DFT results

1. Zn4TeSe3 (R3m): r2SCAN refractive index n_⊥ for polarisation normal to c 2.616, n (E ∥ c) 2.610